{"formula": "tetragonal AgAu4Nb", "sg": "No. 123", "xc": "MACE-MPA-0 (machine-learned potential)", "lowest optical phonon at the zone centre (negative if imaginary) [cm⁻¹]": 37.44}
{"formula": "triclinic PdCuTa10", "sg": "No. 2", "xc": "HSE12s", "computed band gap [eV]": 0.00}